Calculated properties

| crystal | symmetry | theory | result |
|---|---|---|---|
| Ce$_3$SiCl$_3$ | Pm$\bar{3}$m, #221 | HSE06 | calculated electronic band gap 0.0 eV |
| Hf$_4$RhPd$_3$ | Pm, #6 | r²SCAN | ρλ along the worst axis 18.2 ×10⁻¹⁶ Ω m² |
| KMgBi | P4/nmm, #129 | r2SCAN+rVV10 | elastic stiffness C11 55.2 GPa; elastic stiffness C12 7.4 GPa; elastic stiffness C13 13.5 GPa; elastic stiffness C33 37.4 GPa; elastic stiffness C44 10.4 GPa; elastic stiffness C66 19.6 GPa |
| Ba5RhSb2 | Pbam | HSE06 | calculated electronic band gap 0.0 eV |